Computed values

We ran r²SCAN+SOC on SrHf₂₉Si₁₈ (Cm, no. 8) and found that its electronic density of states near the Fermi level (within about 0.4 eV) is 0.476 states/eV per atom. We ran DFT-PBEsol on Hf₃Ir₂Au₃ (P6̄2m, no. 189) (remark: doubtful) and found that its electronic density of states near the Fermi level (within about 0.4 eV) is 0.494 states/eV per atom. We ran MS-PBEl on a neutral Al_Pt center (next to 8 Pt and 4 Ta) in TaPt₆Al (P4/mmm, no. 123) (32-atom cell) and found that its electronic density of states near the Fermi level (within about 0.4 eV) is 0.458 states/eV per atom. When YPtAl (Pnma, no. 62) is calculated with vdW-DF2, the electronic density of states near the Fermi level (within about 0.4 eV) is 0.558 states/eV per atom. We ran HISS on MoCoGa (I4mm, no. 107) and found that its electronic density of states near the Fermi level (within about 0.4 eV) is 0.399 states/eV per atom, its spin polarization near the Fermi level is -42.68 % and its largest single-site spin moment (m_max) is 1.735 μB. When Mn₂CoSi (I4/mmm, no. 139) is calculated with DFT-PBEsol (remark: doubtful), the electronic density of states near the Fermi level (within about 0.4 eV) is 0.667 states/eV per atom, the spin polarization near the Fermi level is 72.69 % and the largest single-site spin moment (m_max) is 2.619 μB. When MgTi₃C (Pm3̄m, no. 221) is calculated with DFT-HSE06, the electronic density of states near the Fermi level (within about 0.4 eV) is 0.427 states/eV per atom. We ran MS1 on Pd₃Au₃InSb (Pm, no. 6) and found that its electronic density of states near the Fermi level (within about 0.4 eV) is 0.414 states/eV per atom and its ΔE_mix vs. P6̄m2 Pd₆InSb and P6̄m2 Au₆InSb is -33.75 meV atom⁻¹. We ran DFT-PBEsol on a neutral Y_Mo center in Y₃MoC₃ (Cmcm, no. 63) (28-atom cell) and found that its electronic density of states near the Fermi level (within about 0.4 eV) is 0.410 states/eV per atom. When ScNi3PtAu (R3m) is calculated with DFT-HSE06, the electronic density of states near the Fermi level (within about 0.4 eV) is 0.495 states/eV per atom. When a neutral Va_Si center (next to 3 Co and 6 V) in VCoSi (P6̄2m, no. 189) (27-atom cell) is calculated with DFT-HSE06, the electronic density of states near the Fermi level (within about 0.4 eV) is 0.334 states/eV per atom, the spin polarization near the Fermi level is 4.64 %, the total spin magnetic moment of the cell is 23.76 μB and the largest single-site spin moment (m_max) is 1.521 μB. We ran DFT-HSE06 on a Bi_Ti center in TiAu₄ (C2/m, no. 12) (1 in 6) and found that its electronic density of states near the Fermi level (within about 0.4 eV) is 0.342 states/eV per atom.